Computed values

Task: estimate the ωB97X-D3(BJ) result for gaseous MoCp2F2⁻ (quartet, rearranged, anion of: bis(cyclopentadienyl)difluoromolybdenum).
Answer: ZPE 4.636 eV

Q: What does PBE0-D3(BJ)//ωB97X-D3(BJ) give for the gas-phase dissociative ionization e⁻ + HfH(NMe2)2 → HfH(NMe2) + NMe2⁺ + 2 e⁻ (remark: not checked against measurements; the spin-orbit correction may lower a closed shell slightly too much; a ground state's spin is unsure; the ion is taken intact, though it has a lower isomer)?
A: The thermochemical threshold at 0 K is 12.69 eV.

Q: What does r2SCAN with HSE06 band edges give for the Ti_Ta defect in orthorhombic Ta3N5 (Wyckoff position 4c, coordinated by 6 N at an average distance of 2.08 Å) (remark: less sure for a partly filled d or f shell; this method missed its lab check)?
A: The (-1/+3) CTL above the VBM is 0.85 eV and the (-1/+3) CTL below the CBM is 1.42 eV.

Task: estimate the PBE0-D3(BJ)//ωB97X-D3(BJ) result for the gas-phase dissociative electron attachment e⁻ + MoOF2 → MoF2 + O⁻ (remark: not checked against measurements).
Answer: thermochemical threshold at 0 K 5.19 eV

Task: estimate the r2SCAN-D4//ωB97X-D3(BJ) result for the reaction TiF4(C2H4)(g) + e⁻ → TiF3(C2H4)⁺(g) + F⁻(g) + e⁻ (remark: not checked against measurements).
Answer: thermochemical threshold at 0 K 9.81 eV

Q: What does rev-vdW-DF2 give for Cu(111) with adsorbed cyclo-CCHCHCHCH?
A: The net Bader charge of the adsorbate is -0.60 e, the ΔΦ upon adsorption (1 adsorbate per 0.9 nm²) is -0.40 eV and the upper end of the adsorbate's harmonic vibrational spectrum is 3118 1/cm.

Task: estimate the PBE0-D3(BJ)/SMD//B3LYP-D4 result for the aqueous cleavage of the Sn-O bond of Sn(OH)3-OIn(OH)2(H2O) (a cluster model of an oxide of In, Ga, Zn or Sn, such as IGZO or ITO) by HF with H3O⁺ (3 further explicit waters, etchant at 1 mol/L, its parts already together, a path on which the metal first binds the new group) (remark: this method missed its lab check; the change with temperature is unreliable; the metal has fewer neighbors than in many solids, so may react far more easily than its film; the metal may hold too few waters; ωB97M-V's barriers on metals are below measured ones; forms with a further bridge, which can be much lower, were left out).
Answer: common logarithm of the transition-state theory (TST) rate per bond per second with 1 molar pre-associated etchant at 80 °C 5.4

Q: What does DFT (PBEsol) give for rocksalt YP [Fm-3m, no. 225] (r2SCAN-relaxed structure)?
A: The average Fermi velocity is 6.78 ×10⁵ m/s.

Q: What does RPBE//r2SCAN+rVV10 give for the etch step (*O)2SiF2 + HF(g) + HF(g) → (*O)SiF3 + *OH + HF(g) (HF breaking the Si-O back bond, with a second HF as the proton's relay; once the site has reacted with 1 HF) on SiO2 (amorphous, free surface OH: 1.4 nm⁻²) (central Si with r(Si–F) = 1.58, 1.58 Å and r(Si–O) = 1.59, 1.60 Å before reaction, scissile bond 1.60 Å, A_cell = 1.45 nm²) (remark: not checked against measurements; a lower adsorbed state, with the proton already passed, may exist; one patch of a glass that a learned potential made; one site of one small amorphous model; the surface is metastable, as it has a lower form)?
A: The total binding energy of the two coadsorbed reactants relative to the free molecules and surface (negative if bound) is -0.35 eV.

Q: What does r2SCAN+rVV10 give for aluminum and germanium co-doped monoclinic ZrO2 (P21/c) on 12.5% and 6.25% of cation sites respectively, with 3.12% of O sites vacant for charge compensation (fully relaxed Zr26Al4Ge2O62 supercell, one special quasi-random structure) (remark: not checked against measurements)?
A: The shortest pseudocubic lattice parameter is 5.099 Å, the intermediate pseudocubic lattice constant is 5.111 Å and the largest pseudocubic lattice parameter is 5.301 Å.

Task: estimate the HSE06 hybrid DFT result for Re_Mo in free-standing monolayer 2H-MoS2 under 2% biaxial compressive strain (remark: a hybrid suits the metal reservoir poorly; a lower bound, as the guest's own compounds aren't counted; not checked against measurements).
Answer: E_f(q = 0), Mo-rich, μ_Re = μ(hcp Re) 1.95 eV and E_f(q = 0), S-rich, μ_Re = μ(hcp Re) -0.93 eV

Q: What does PBE0-D3(BJ)/SMD//B3LYP-D4 with no outer waters and a literature proton hydration energy give for the aqueous equilibrium [CeF(H2O)7]³⁺ ⇌ [CeF(OH)(H2O)6]²⁺ + H⁺ (remark: the same calculation in ωB97M-V/SMD missed its lab check; the method's mean absolute error on like measurements is 4.1 log units)?
A: The pKa value at 25 °C is -5.1.

Task: estimate the ωB97M-V/SMD//B3LYP-D4 with no outer waters result for [IrCl(H2O)5]³⁺ in aqueous solution (octahedral, S = 1/2).
Answer: IAO charge on Ir 1.65 e, Knizia IAO charge on the ligated Cl atom -0.25 e, average H2O ligand charge (IAO) 0.32 e, IAO charge on the most positive H 0.478 e and net spin population (α − β) on Ir 0.70

Q: What does PBEsol on HSE06 geometries give for a Si dangling bond (backed by three Si, a centre of the Pb family) with added OH (charge 0; 0.3 Å into the Si from the interface; nearest its centre are O at 0.5 Å, H at 1.0 Å and Si at 1.3 Å) in a stack of atomistic model 3 of SiO2 on the (001) surface of silicon (remark: atoms' shifts narrowly missed their lab check; one small model of the interface; includes a wider rearrangement of the stack; atoms move off their sites)?
A: The Si 2p ΔBE due to the defect (initial state, single atom, r = 1.3 Å from the defect centre) is 0.40 eV, the O 1s ΔBE due to the defect (initial state, single atom, r = 2.7 Å from the defect centre) is 0.49 eV, the Si 2p ΔBE due to the defect (initial state, single atom, r = 2.9 Å from the defect centre) is -0.07 eV, the initial-state ΔBE(Si 2p) due to the defect (single atom, lower ΔBE of 2 site types 3.1 Å from defect center) is -0.14 eV, the defect-induced chemical shift of the silicon 2p binding energy (initial state, one atom, higher-valued of 2 environments at 3.1 Å from the defect centre) is -0.05 eV and the O 1s ΔBE due to the defect (initial state, single atom, r = 3.3 Å from the defect centre) is -0.06 eV.

Q: What does rev-vdW-DF2 give for bilayer WSSe with the Se–Se interface (S–W–Se/Se–W–S) and AbA BcB stacking (stacking sequence read from the bottom up, capital letters denote anions) (remark: not checked against measurements)?
A: The out-of-plane potential difference (top minus bottom, in vacuum) is -39.1 mV, the interlayer shear frequency ω_S in the rigid-layer model is 15.2 1/cm, the ω_LBM (rigid layers) is 26.6 1/cm, the E_VB(K) − E_(VB−1)(K) is 50 meV and the ⟨φ⟩_top − ⟨φ⟩_bottom (layer averages of the electrostatic potential at the atoms) is -37.2 mV.

Q: What does ωB97M-V//ωB97X-D3(BJ) give for the gas-phase oxidative addition W(CO)5 + Si2H6 → W(SiH3)2(CO)5 (remark: this method missed its lab check on transition metals' reaction enthalpies; the bond is only partly broken in the product)?
A: The ΔH of reaction at 298 K is -101.9 kJ/mol, the reaction Gibbs energy Δ_rG at 100 °C and 1 bar is -37.3 kJ/mol, the reaction Gibbs energy Δ_rG at 200 °C and 1 bar is -19.9 kJ/mol, the reaction Gibbs energy Δ_rG at 300 °C and 1 bar is -2.7 kJ/mol and the reaction Gibbs energy Δ_rG at 400 °C and 1 bar is 14.4 kJ/mol.